Simulation summary

With r2SCAN with a full core hole, we obtain for an O atom (neighbours In at 2.11 Å (which has 5 O), In at 2.14 Å (6 O), In at 2.17 Å (5 O), In at 2.23 Å (5 O)) in reduced-density amorphous InGaZnO4 (ρ = 4.75 g cm⁻³) (defect-free, quenched sample 3, rearranged to a lower form, 1 eV broadening, energy scale calibrated to ZnO's measured peak) (remark: such values missed their lab check; a learned potential made the glass) an onset of the O K-edge absorption (where the cross-section reaches 0.25 Mb) of 531.57 eV, a centroid of the O K-edge absorption (over 528 to 548 eV) of 538.48 eV, a peak energy of the O K-edge absorption (1st of 2 peaks) of 533.0 eV and a peak energy of the O K-edge absorption (2nd of 2 peaks) of 539.2 eV.